According to GFN1-xTB (tight binding), rock-salt vanadium carbide has an incompressibility of 215 GPa.

At the PBEsol level, CsRbI2 (space group P-3m1, No. 164) shows an incompressibility of 10 GPa.

At the r²SCAN+D3(BJ) level, Lu2O3 (lutetium oxide) (space group R-3, No. 148) shows an incompressibility of 136 GPa. When Lu2O3 (Mn2O3 type, Ia-3) is measured, the bulk modulus is 139.74 GPa (polycrystal, 293 K, adiabatic, 96% dense, resonance).

At the PBE+D3(BJ) level, trigonal tellurium shows an incompressibility of 39 GPa. As measured, it has a bulk modulus of 24 GPa.